DFT results

Task: estimate the r2SCAN+rVV10 shifted to the HSE06 gap result for monoclinic K2AcNpTe4 (P2/m).
Answer: refractive index in the long-wavelength limit 2.40, high-frequency dielectric constant 5.75, n at 589 nm 2.67, long-wavelength birefringence 0.196, optical birefringence at 589 nm 0.377 and E_onset (direct absorption, α = 1/μm) 2.32 eV

Q: What does r2SCAN shifted to the HSE06 gap give for Cd2Nb2O7 (Fd-3m)?
A: The refractive index in the long-wavelength limit is 2.28, the high-frequency dielectric constant is 5.21, the n at 589 nm is 2.37, the Abbe no. is 19, the E_onset (direct absorption, α = 1/μm) is 4.08 eV and the calculated excess of the optical onset over the energy gap is 0.52 eV.

Q: What does r2SCAN+rVV10 shifted to the HSE06 gap give for monoclinic CsKSiTeS2 (C2/m)?
A: The refractive index in the long-wavelength limit is 2.02, the high-frequency dielectric constant is 4.08, the n at 589 nm is 2.10, the long-wavelength birefringence is 0.205, the optical birefringence at 589 nm is 0.263 and the Abbe no. is 16.

Task: estimate the r2SCAN+rVV10 shifted to the HSE06 gap result for tetragonal Cs4NpS4 (I-42m).
Answer: refractive index in the long-wavelength limit 1.90, high-frequency dielectric constant 3.60, n at 589 nm 1.97, long-wavelength birefringence 0.029, optical birefringence at 589 nm 0.039 and Abbe no. 15

Q: What does r2SCAN+U shifted to the HSE06 gap give for monoclinic Zn2Mn(PO4)2 (P2_1/c)?
A: The refractive index in the long-wavelength limit is 1.64, the high-frequency dielectric constant is 2.70, the n at 589 nm is 1.66, the long-wavelength birefringence is 0.035, the optical birefringence at 589 nm is 0.037 and the Abbe no. is 64.

Task: estimate the r2SCAN shifted to the HSE06 gap result for monoclinic Ca2ZnN2 (C2/m).
Answer: refractive index in the long-wavelength limit 2.46, high-frequency dielectric constant 6.04, n at 589 nm 2.69, long-wavelength birefringence 0.459, optical birefringence at 589 nm 0.868 and E_onset (direct absorption, α = 1/μm) 1.35 eV

Q: What does r2SCAN shifted to the HSE06 gap give for SrHF (Pnma)?
A: The refractive index in the long-wavelength limit is 1.61, the high-frequency dielectric constant is 2.59, the n at 589 nm is 1.64, the long-wavelength birefringence is 0.020, the optical birefringence at 589 nm is 0.024 and the Abbe no. is 35.

Task: estimate the r2SCAN shifted to the HSE06 gap result for hexagonal AuInS2 (P6_3/mmc).
Answer: refractive index in the long-wavelength limit 2.57, high-frequency dielectric constant 6.59, n at 589 nm 2.76, long-wavelength birefringence 0.336, optical birefringence at 589 nm 0.358 and E_onset (direct absorption, α = 1/μm) 2.74 eV

Q: What does r2SCAN+rVV10 shifted to the HSE06 gap give for hexagonal SrCaS2 (P6_3/mmc)?
A: The refractive index in the long-wavelength limit is 2.12, the high-frequency dielectric constant is 4.48, the n at 589 nm is 2.20, the long-wavelength birefringence is 0.037, the optical birefringence at 589 nm is 0.049 and the Abbe no. is 19.

Q: What does r2SCAN+rVV10 shifted to the HSE06 gap give for orthorhombic Na2LiGaBr4 (Imma)?
A: The refractive index in the long-wavelength limit is 1.92, the high-frequency dielectric constant is 3.67, the n at 589 nm is 1.98, the long-wavelength birefringence is 0.015, the optical birefringence at 589 nm is 0.019 and the Abbe no. is 20.

Q: What does r2SCAN+rVV10 shifted to the HSE06 gap give for NbS2Br2 (C2/m)?
A: The refractive index in the long-wavelength limit is 2.46, the high-frequency dielectric constant is 6.08, the n at 589 nm is 2.63, the long-wavelength birefringence is 0.221, the optical birefringence at 589 nm is 0.319 and the E_onset (direct absorption, α = 1/μm) is 2.84 eV.

Q: What does r2SCAN+rVV10 shifted to the HSE06 gap give for monoclinic BiIn3S4 (Cc)?
A: The refractive index in the long-wavelength limit is 3.09, the high-frequency dielectric constant is 9.55, the n at 589 nm is 3.82, the long-wavelength birefringence is 0.054, the optical birefringence at 589 nm is 0.658 and the E_onset (direct absorption, α = 1/μm) is 1.35 eV.

Task: estimate the r2SCAN+U shifted to the HSE06 gap result for triclinic CsCuFeF6 (P1).
Answer: refractive index in the long-wavelength limit 1.52, high-frequency dielectric constant 2.31, n at 589 nm 1.53, long-wavelength birefringence 0.048, optical birefringence at 589 nm 0.054 and Abbe no. 44

Q: What does r2SCAN+rVV10 shifted to the HSE06 gap give for monoclinic BiTaF8 (P2_1/m)?
A: The refractive index in the long-wavelength limit is 1.63, the high-frequency dielectric constant is 2.67, the n at 589 nm is 1.65, the long-wavelength birefringence is 0.037, the optical birefringence at 589 nm is 0.039 and the Abbe no. is 51.

Task: estimate the r2SCAN shifted to the HSE06 gap result for tetragonal Bi2Cu2HfO4Se2 (I4/mmm).
Answer: refractive index in the long-wavelength limit 3.11, high-frequency dielectric constant 9.68, n at 589 nm 3.71, long-wavelength birefringence 0.002, optical birefringence at 589 nm 0.118 and E_onset (direct absorption, α = 1/μm) 1.61 eV

Q: What does r2SCAN+rVV10 shifted to the HSE06 gap give for monoclinic Sb4(P2Se6)3 (P2_1/c)?
A: The refractive index in the long-wavelength limit is 3.04, the high-frequency dielectric constant is 9.26, the n at 589 nm is 3.62, the long-wavelength birefringence is 0.228, the optical birefringence at 589 nm is 0.365 and the E_onset (direct absorption, α = 1/μm) is 2.23 eV.